Simulation summary

Q: What does r2SCAN+rVV10 give for BiSe2 (space group C2/m)?
A: The band gap pressure coefficient is -67.8 meV/GPa, the calculated ∂E_g/∂(ln V) is 1.67 eV, the calculated dE_g^dir/d ln V is 1.47 eV and the bulk modulus is 24.6 GPa.

Q: What does r²SCAN give for CrBaO₄ (space group P2₁/c)?
A: The band gap pressure coefficient is -4.0 meV/GPa, the calculated ∂E_g/∂(ln V) is 0.21 eV, the calculated dE_g^dir/d ln V is 0.00 eV and the bulk modulus is 52.3 GPa.
When CrBaO4 (Pnma) is measured, the bulk modulus is 53 GPa.